DFT results

crystal & space group & case & functional & remark & result & experimental value \\
\hline
olivine Mg$_{2}$SiO$_{4}$ & - & pressure: 7.5 GPa & GLLB-SC & - & calculated minimum vertical band gap 8.950 eV & Mg2SiO4 (forsterite, Pnma) at ambient pressure: band gap 8.4 eV (single crystal) \\
1T-NbS$_{2}$ & - & - & DFT-PBEsol & - & average DOS within approximately ±0.2 eV of the Fermi level 0.541 states/eV per atom; average electron speed at the Fermi level 4.871 10⁵ m/s & - \\
hexagonal NbFe$_{6}$Sn$_{6}$ & P6/mmm & - & SevenNet-0 (machine-learned potential) & - & Voigt–Reuss–Hill shear modulus 14.19 GPa; VRH Young's modulus 40.84 GPa; C$_{11}$ 161.8 GPa; C$_{12}$ 90.90 GPa; C$_{13}$ 72.59 GPa; C$_{33}$ 211.4 GPa & - \\
monoclinic Sn$_{4}$Se$_{5}$S$_{3}$ & Cm & uniaxial [001] strain of +1.5% & PBE+D3(BJ) & doubtful & average high-frequency dielectric constant 10.40; n$_{avg}$ (long-wavelength limit, mean over directions) 3.226 & - \\